Simulation summary

According to r2SCAN, the hydrogen interstitial in β-N4Si3 (P6_3/m, #176) (charge +1) has an on-site force constant of H (softest direction) of 6.7 eV/Å², an on-site force constant of H (intermediate direction) of 6.7 eV/Å² and an on-site force constant of H (stiffest direction) of 20.2 eV/Å². According to HSE06, H on Ge's site in diamond-cubic Ge (Fd-3m) (charge -3, H relaxed off the site, like an interstitial beside a vacancy) (remark: rough, as its electronic state depends on the k-points; rough, as an atom is too loosely held to be harmonic) has an on-site force constant of H (softest direction) of 0.7 eV/Å², an on-site force constant of H (intermediate direction) of 0.7 eV/Å² and an on-site force constant of H (stiffest direction) of 14.2 eV/Å². According to HSE06, the hydrogen interstitial in AsGa (charge +1) (remark: from a small supercell, whose images affect the defect strongly; rough, as an atom is too loosely held to be harmonic) has an on-site force constant of H (softest direction) of 0.5 eV/Å², an on-site force constant of H (intermediate direction) of 0.5 eV/Å² and an on-site force constant of H (stiffest direction) of 16.7 eV/Å². At the HSE06 level, interstitial H in zinc-blende InP (F-43m) (charge -1) (remark: rough, as an atom is too loosely held to be harmonic; rough, as it relaxed to another structure than r2SCAN's; that move may be an artifact of one k-point) shows an on-site force constant of H (softest direction) of 1.6 eV/Å², an on-site force constant of H (intermediate direction) of 1.9 eV/Å² and an on-site force constant of H (stiffest direction) of 3.8 eV/Å².